DFT results

Within LDA, TiMnTe4 in P-3m1, No. 164 ([11-20]–[0001] shear strain: +1.5%) is found to have a density of electronic states g(E) within roughly 0.2 eV on either side of the Fermi level of 0.605 states/eV per atom, a spin polarization near EF of -9.73 %, a largest single-site spin moment (m_max) of 3.229 Bohr magnetons, a total energy per atom referenced to zero strain of 0.324 meV atom⁻¹ and a τ_shear of 0.291 GPa.

Within mBEEF, Nb2VC3 in P-3m1 is found to have a density of electronic states g(E) within roughly 0.2 eV on either side of the Fermi level of 0.410 states/eV per atom.